## Bi<sub>12</sub>AuTa<sub>3</sub>O<sub>28</sub> [P1], element: H
the filling of voids (r2SCAN) results
hydrogen uptake in atoms per formula unit: 1